Simulation summary

crystal  space group  system  theory  remark  result
Pb$_2$TiNbO$_6$  P4/mmm, No. 123  -  PBEsol+U  -  electronic DOS in a window of about ±0.2 eV centered on the Fermi energy 0.257 states/eV per atom
GeSi$_2$  I4$_1$/amd, No. 141  -  TPSSh  -  calculated electronic band gap 1.02 eV
ScIr$_2$Al$_3$  P6/mmm, No. 191  using the YIr$_2$Al$_3$ cell parameters  LDA (VWN)  -  calculated electronic band gap 0.00 eV
In3AlN2Sb2  Pm  -  hybrid DFT (HSE06)  -  mean atomic volume 20.7 Å³ per atom
K$_3$NaAg$_2$Te$_3$  Amm2, No. 38  -  DFT-PBEsol  doubtful: the cell and its end members may not have kept one structure  mixing enthalpy with respect to P-62m KNaTe and P-62m KAgTe 3.593 meV per atom
RbLiZnSe2  I-4m2  -  DFT (r2SCAN)  -  calculated lowest direct bandgap 2.456 eV
Hf$_4$AsGeN$_2$  P-6m2, No. 187  -  DFT (r2SCAN)  -  enthalpy of formation -1.29 eV/atom
K$_2$PtP$_2$  Cmcm, No. 63  -  DFT (r2SCAN)  -  calculated lowest direct bandgap 0.888 eV
TiCrNiAl  F-43m, No. 216  uniaxially strained by +1.2% along [001]  hybrid DFT (HSE06)  -  maximum spin magnetic moment on a single atom 3.767 μ_B; strain energy per atom 0.616 meV per atom; σ$_{uniaxial}$ (tensile > 0) 1.169 GPa
TaV$_5$C$_3$  R3, No. 146  using the TaNb$_5$C$_3$ cell parameters  DFT (r2SCAN)  -  electronic DOS in a window of about ±0.2 eV centered on the Fermi energy 0.793 states/eV per atom
RbMgSb  P4/nmm, No. 129  under 0.5 GPa  DFT (LDA)  -  lowest optical-branch frequency at the BZ center (negative for an imaginary mode) 64.66 cm^-1
Be$_2$ZnSSe$_2$  Cmc2$_1$, No. 36  -  hybrid DFT (HSE06)  without LO-TO splitting  highest phonon wavenumber at q = 0 (without LO–TO splitting) 542 cm^-1